First-principles data

HSE06 gives tetragonal Ti₂RhAl₈ in P4/mmm a density of states within about 0.4 eV of the Fermi energy of 0.348 states/eV per atom.
HSE06 predicts that monoclinic PdCu₂ in C2/m (-1.2% strain applied along the [100] axis) has a theoretical band gap of 0.00 eV.
When unstrained Ag (Fm-3m) is measured, the resistivity is 1.6 μΩ cm (300 K). r2SCAN predicts that 3C-elemental silver (+2% strain applied along the [110] axis) has a bulk resistivity at room temperature of 1.8 micro-ohm cm.
HSE06 gives MnGa2S4 in I-4 (+3% biaxial strain in the (001) plane) (remark: doubtful: two programs disagree under PBEsol) a ⟨d_NN⟩ of 2.313 angstrom, a shortest Ga–neighbor distance in the first coordination shell of 2.284 angstrom and a longest Ga–X distance (X = first-shell neighbor) of 2.299 angstrom.
SCAN gives Ta2Mo2CN in Pm (remark: doubtful: it includes the strain energy of another functional's geometry) a formation energy of -0.44 eV/atom.
PET-MAD-S 1.6 (machine-learned potential) predicts that rhombohedral CuAgSn in R3̄m has a lowest ω_opt(Γ) (< 0 if imaginary) of 35.26 cm-1.
EAM (force field) gives ZrFe4Au in F-43m (remark: without LO-TO splitting) a highest phonon wavenumber at q = 0 (without LO–TO splitting) of 415 cm-1.
PET-MAD-S 1.6 (machine-learned potential) predicts that monoclinic ordered Hg₀.₆Zn₀.₄S₀.₂Te₀.₈ in Cm (remark: without LO-TO splitting) has a highest phonon wavenumber at q = 0 (without LO–TO splitting) of 283 cm-1.
PBEsol gives tetragonal LaSc₂Ni in P4/mmm a direction-averaged ρλ of 9.741 10⁻¹⁶ Ω m², a (ρλ)_ab of 7.621 10⁻¹⁶ Ω m², a ρ × λ parallel to the c axis of 21.96 10⁻¹⁶ Ω m², a VRH Poisson's ratio of 0.279, a polycrystalline longitudinal elastic wave velocity v_l of 4.276 km/s and an aggregate shear-wave velocity V_S of 2.367 km/s.
PBEsol gives tetragonal CaPtIn₅ in P4/mmm a lowest ω_opt(Γ) (< 0 if imaginary) of 65.58 cm-1, a phonon-limited basal-plane resistivity at 300 K of 13.05 micro-ohm cm, a c-axis electron-phonon resistivity at 300 K of 16.18 micro-ohm cm, an e-ph coupling constant of 0.365 and an electron mean free path at 300 K of 11.73 nm.
r2SCAN predicts that hexagonal Y₂Au₂Te in P6̄m2 has an incompressibility of 72 GPa.
r2SCAN predicts that monoclinic Hg₃SSeTe in Cm has a lowest ω_opt(Γ) (< 0 if imaginary) of 17.38 cm-1.
Measurements on unstrained SiO2 (quartz) find a refractive index of 1.544 (at 589 nm, single tabulated index). Measurements on unstrained SiO2 (α-quartz, P3121) find an exciton binding energy of 0.6 eV (single crystal, approximate, absorption edge minus first exciton peak). HSE06+BSE gives beta-cristobalite silicon dioxide in I4̄2d (under biaxial strain of +1.6% in the (001) plane) an E_b (lowest direct exciton) of 1.394 eV and a refractive index n at 589 nm with electron-hole interaction of 1.542.
r2SCAN gives orthorhombic ordered LaP₀.₇₅Sb₀.₂₅ in Cmmm a Debye temperature derived from elastic moduli of 299.9 K.
HISS predicts that triclinic CsSeO₄ in P1̄ has a lowest ω_opt(Γ) (< 0 if imaginary) of 36.56 cm-1.
r2SCAN+SOC gives orthorhombic BeZn₄Se₃Te₂ in Imm2 (-1% strain applied along the [010] axis) a volume per atom of 23.7 Å3/atom.
HSE06 gives triclinic Ba₂LaRuO₆ in P1̄ (4 GPa) (remark: not the ground state; without LO-TO splitting) a highest phonon wavenumber at q = 0 (without LO–TO splitting) of 785 cm-1.
HSE06+D3(BJ) gives monoclinic InSbSe₂Te in Cm a volume per atom of 26.5 Å3/atom.
SCAN predicts that tetragonal Cr₄Ga in I4/m has a density of states within about 0.4 eV of the Fermi energy of 0.631 states/eV per atom.
PBEsol predicts that orthorhombic Ba₂Ir₂CoRhB₄ in C222 (remark: without LO-TO splitting) has a highest phonon wavenumber at q = 0 (without LO–TO splitting) of 730 cm-1.
HSEsol predicts that orthorhombic NbVN₂ in Pmm2 (superlattice period 2 + 2) has a volume per atom of 9.4 Å3/atom.
When BeO (P63mc) at ambient pressure is measured, the band gap is 10.59 eV (ground-state structure, not zinc-blende). HSE06 predicts that cubic beryllia in F4̄3m (8 GPa) has a theoretical smallest valence-to-conduction band gap at the same k-point of 9.941 eV.
PBEsol predicts that orthorhombic ordered Ga₀.₅Al₀.₅BN₂ in Amm2 (under biaxial strain of -0.8% in the (001) plane) has a lowest ω_opt(Γ) (< 0 if imaginary) of 194.9 cm-1, an isotropic average of the lattice thermal conductivity tensor at 300 K of 88.31 W/mK and a directionally averaged lattice thermal conductivity at 300 K without isotope scattering of 94.63 W/mK.
Stillinger-Weber (force field) predicts that trigonal ordered ZnS₀.₅Te₀.₅ in P3m1 (under biaxial strain of -2.4% in the (112̄0) plane) has a volume per atom of 23.6 Å3/atom.
Experimentally, Co3Si (phase not stated) has a band gap of 0 eV (metallic, no gap). HISS gives cubic Co₃Si in Fm3̄m a theoretical band gap of 0.00 eV.
PBEsol gives RuAg in P4/mmm a volume per atom of 15.0 Å3/atom.
PET-OMAD-S (machine-learned potential) predicts that tetragonal Ta₄Au in I4/m (under biaxial strain of +2% in the (110) plane) has a strain energy per atom of 9.415 meV per atom and a half-trace of the in-plane stress tensor (compression negative) of 4.215 GPa.
B1WC gives ScSn3C3N in Pm (on the lattice of GaSn3C3N) a theoretical band gap of 2.50 eV.
PBEsol predicts that trigonal RbLiSnCl₆ in P312 (under biaxial strain of +0.8% in the (0001) plane) (remark: without LO-TO splitting) has a highest phonon wavenumber at q = 0 (without LO–TO splitting) of 313 cm-1.
SevenNet-0 (machine-learned potential) gives rhombohedral Cd₂Fe₃Si in R3̄m (under biaxial strain of +1.6% in the (0001) plane) (remark: without LO-TO splitting) a highest phonon wavenumber at q = 0 (without LO–TO splitting) of 387 cm-1.
PBEsol predicts that monoclinic Zr₂N₂O in C2/m has a volume per atom of 13.7 Å3/atom.
evGW0@PBEsol gives orthorhombic CaInBr₃ in Cmcm a theoretical smallest valence-to-conduction band gap at the same k-point of 4.948 eV.